According to binary-encounter-Bethe (BEB) theory on Hartree-Fock orbitals with an ωB97M-V threshold, gaseous SnF4(NCMe) (name: (acetonitrile)tetrafluorotin) (remark: not checked against measurements; its ionization threshold is unsure) has a Maxwell-averaged electron ionisation rate coefficient ⟨σv⟩ at Te = 2 eV of 3.9e-17 m³/s.

According to binary-encounter-Bethe (BEB) theory on G0W0 levels//ωB97X-D3(BJ), gaseous Si(iPr)3 (name: triisopropylsilicon) (remark: not checked against measurements) has a Maxwell-averaged electron ionisation rate coefficient ⟨σv⟩ at Te = 2 eV of 1.1e-15 m³/s, a Maxwell-averaged electron ionisation rate coefficient ⟨σv⟩ at Te = 3 eV of 7.4e-15 m³/s, a Maxwell-averaged electron ionisation rate coefficient ⟨σv⟩ at Te = 5 eV of 4.5e-14 m³/s and a Maxwell-averaged electron ionisation rate coefficient ⟨σv⟩ at Te = 10 eV of 2.3e-13 m³/s.

According to binary-encounter-Bethe (BEB) theory on G0W0 levels//ωB97X-D3(BJ), gaseous Si(allyl)(OMe)3 (name: (allyl)trimethoxysilane) (remark: not checked against measurements) has a Maxwell-averaged electron ionisation rate coefficient ⟨σv⟩ at Te = 2 eV of 4.6e-16 m³/s, a Maxwell-averaged electron ionisation rate coefficient ⟨σv⟩ at Te = 3 eV of 4.1e-15 m³/s, a Maxwell-averaged electron ionisation rate coefficient ⟨σv⟩ at Te = 5 eV of 2.9e-14 m³/s and a Maxwell-averaged electron ionisation rate coefficient ⟨σv⟩ at Te = 10 eV of 1.6e-13 m³/s.

According to binary-encounter-Bethe (BEB) theory on G0W0 levels//ωB97X-D3(BJ), gaseous PH2(tBu) (name: (tert-butyl)phosphine) (remark: not checked against measurements) has a Maxwell-averaged electron ionisation rate coefficient ⟨σv⟩ at Te = 2 eV of 4e-16 m³/s, a Maxwell-averaged electron ionisation rate coefficient ⟨σv⟩ at Te = 3 eV of 3.3e-15 m³/s, a Maxwell-averaged electron ionisation rate coefficient ⟨σv⟩ at Te = 5 eV of 2.2e-14 m³/s and a Maxwell-averaged electron ionisation rate coefficient ⟨σv⟩ at Te = 10 eV of 1.2e-13 m³/s.

According to binary-encounter-Bethe (BEB) theory on G0W0 levels//ωB97X-D3(BJ), gaseous ZnEt(NCO) (name: ethyl(isocyanato)zinc) (remark: not checked against measurements) has a Maxwell-averaged electron ionisation rate coefficient ⟨σv⟩ at Te = 2 eV of 2.3e-16 m³/s, a Maxwell-averaged electron ionisation rate coefficient ⟨σv⟩ at Te = 3 eV of 2.1e-15 m³/s, a Maxwell-averaged electron ionisation rate coefficient ⟨σv⟩ at Te = 5 eV of 1.5e-14 m³/s and a Maxwell-averaged electron ionisation rate coefficient ⟨σv⟩ at Te = 10 eV of 8.3e-14 m³/s.

At the binary-encounter-Bethe (BEB) theory on G0W0 levels//ωB97X-D3(BJ) level, gaseous SiMe2F (name: fluorodimethylsilicon) (remark: not checked against measurements) shows a Maxwell-averaged electron ionisation rate coefficient ⟨σv⟩ at Te = 2 eV of 3e-16 m³/s, a Maxwell-averaged electron ionisation rate coefficient ⟨σv⟩ at Te = 3 eV of 2.1e-15 m³/s, a Maxwell-averaged electron ionisation rate coefficient ⟨σv⟩ at Te = 5 eV of 1.3e-14 m³/s and a Maxwell-averaged electron ionisation rate coefficient ⟨σv⟩ at Te = 10 eV of 6.9e-14 m³/s.

According to binary-encounter-Bethe (BEB) theory on G0W0 levels//ωB97X-D3(BJ), gaseous MoSCl (name: chlorosulfidomolybdenum) (remark: not checked against measurements) has a Maxwell-averaged electron ionisation rate coefficient ⟨σv⟩ at Te = 2 eV of 5.4e-16 m³/s, a Maxwell-averaged electron ionisation rate coefficient ⟨σv⟩ at Te = 3 eV of 4e-15 m³/s, a Maxwell-averaged electron ionisation rate coefficient ⟨σv⟩ at Te = 5 eV of 2.3e-14 m³/s and a Maxwell-averaged electron ionisation rate coefficient ⟨σv⟩ at Te = 10 eV of 1.1e-13 m³/s.

At the binary-encounter-Bethe (BEB) theory on G0W0 levels//ωB97X-D3(BJ) level, gaseous ZrClBr (name: bromochlorozirconium) (remark: not checked against measurements) shows a Maxwell-averaged electron ionisation rate coefficient ⟨σv⟩ at Te = 2 eV of 8.6e-16 m³/s, a Maxwell-averaged electron ionisation rate coefficient ⟨σv⟩ at Te = 3 eV of 5.3e-15 m³/s, a Maxwell-averaged electron ionisation rate coefficient ⟨σv⟩ at Te = 5 eV of 2.8e-14 m³/s and a Maxwell-averaged electron ionisation rate coefficient ⟨σv⟩ at Te = 10 eV of 1.2e-13 m³/s.

According to binary-encounter-Bethe (BEB) theory on G0W0 levels//ωB97X-D3(BJ), gaseous GeOCl (name: chlorooxogermanium) (remark: not checked against measurements) has a Maxwell-averaged electron ionisation rate coefficient ⟨σv⟩ at Te = 2 eV of 1.5e-16 m³/s, a Maxwell-averaged electron ionisation rate coefficient ⟨σv⟩ at Te = 3 eV of 1.5e-15 m³/s, a Maxwell-averaged electron ionisation rate coefficient ⟨σv⟩ at Te = 5 eV of 1e-14 m³/s and a Maxwell-averaged electron ionisation rate coefficient ⟨σv⟩ at Te = 10 eV of 5.6e-14 m³/s.

At the binary-encounter-Bethe (BEB) theory on G0W0 levels//ωB97X-D3(BJ) level, gaseous Ru(C2Me2)(CO)4 (name: (2-butyne)tetracarbonylruthenium) (remark: not checked against measurements) shows a Maxwell-averaged electron ionisation rate coefficient ⟨σv⟩ at Te = 2 eV of 1.1e-15 m³/s, a Maxwell-averaged electron ionisation rate coefficient ⟨σv⟩ at Te = 3 eV of 7e-15 m³/s, a Maxwell-averaged electron ionisation rate coefficient ⟨σv⟩ at Te = 5 eV of 3.9e-14 m³/s and a Maxwell-averaged electron ionisation rate coefficient ⟨σv⟩ at Te = 10 eV of 1.9e-13 m³/s.

At the binary-encounter-Bethe (BEB) theory on G0W0 levels//ωB97X-D3(BJ) level, gaseous WS (name: tungsten monosulfide) (remark: not checked against measurements; a ground state's spin is unsure) shows a Maxwell-averaged electron ionisation rate coefficient ⟨σv⟩ at Te = 2 eV of 1.3e-15 m³/s, a Maxwell-averaged electron ionisation rate coefficient ⟨σv⟩ at Te = 3 eV of 6.9e-15 m³/s, a Maxwell-averaged electron ionisation rate coefficient ⟨σv⟩ at Te = 5 eV of 3e-14 m³/s and a Maxwell-averaged electron ionisation rate coefficient ⟨σv⟩ at Te = 10 eV of 1.1e-13 m³/s.

According to binary-encounter-Bethe (BEB) theory on Hartree-Fock orbitals with an ωB97M-V threshold, gaseous As(NH2)(NHtBu)2 (name: aminobis(tert-butylamino)arsine) (remark: not checked against measurements) has a Maxwell-averaged electron ionisation rate coefficient ⟨σv⟩ at Te = 2 eV of 8.8e-16 m³/s, a Maxwell-averaged electron ionisation rate coefficient ⟨σv⟩ at Te = 3 eV of 6.1e-15 m³/s, a Maxwell-averaged electron ionisation rate coefficient ⟨σv⟩ at Te = 5 eV of 3.9e-14 m³/s and a Maxwell-averaged electron ionisation rate coefficient ⟨σv⟩ at Te = 10 eV of 2.1e-13 m³/s.

According to binary-encounter-Bethe (BEB) theory on G0W0 levels//ωB97X-D3(BJ), gaseous RuH(PF3)3 (name: hydridotris(trifluorophosphine)ruthenium) (remark: not checked against measurements) has a Maxwell-averaged electron ionisation rate coefficient ⟨σv⟩ at Te = 2 eV of 4.4e-16 m³/s, a Maxwell-averaged electron ionisation rate coefficient ⟨σv⟩ at Te = 3 eV of 3.3e-15 m³/s, a Maxwell-averaged electron ionisation rate coefficient ⟨σv⟩ at Te = 5 eV of 2.2e-14 m³/s and a Maxwell-averaged electron ionisation rate coefficient ⟨σv⟩ at Te = 10 eV of 1.3e-13 m³/s.

According to binary-encounter-Bethe (BEB) theory on G0W0 levels//ωB97X-D3(BJ), gaseous SbMe2Ph (name: dimethyl(phenyl)antimony) (remark: not checked against measurements) has a Maxwell-averaged electron ionisation rate coefficient ⟨σv⟩ at Te = 2 eV of 1.1e-15 m³/s, a Maxwell-averaged electron ionisation rate coefficient ⟨σv⟩ at Te = 3 eV of 7.6e-15 m³/s, a Maxwell-averaged electron ionisation rate coefficient ⟨σv⟩ at Te = 5 eV of 4.3e-14 m³/s and a Maxwell-averaged electron ionisation rate coefficient ⟨σv⟩ at Te = 10 eV of 2e-13 m³/s.

According to binary-encounter-Bethe (BEB) theory on Hartree-Fock orbitals with an ωB97M-V threshold, gaseous Au(OH) (name: hydroxogold) (remark: not checked against measurements) has a Maxwell-averaged electron ionisation rate coefficient ⟨σv⟩ at Te = 2 eV of 2e-16 m³/s.

At the binary-encounter-Bethe (BEB) theory on G0W0 levels//ωB97X-D3(BJ) level, gaseous InCl(NMe3) (name: chloro(trimethylamine)indium) (remark: not checked against measurements) shows a Maxwell-averaged electron ionisation rate coefficient ⟨σv⟩ at Te = 2 eV of 8.5e-16 m³/s, a Maxwell-averaged electron ionisation rate coefficient ⟨σv⟩ at Te = 3 eV of 5.7e-15 m³/s, a Maxwell-averaged electron ionisation rate coefficient ⟨σv⟩ at Te = 5 eV of 3.2e-14 m³/s and a Maxwell-averaged electron ionisation rate coefficient ⟨σv⟩ at Te = 10 eV of 1.5e-13 m³/s.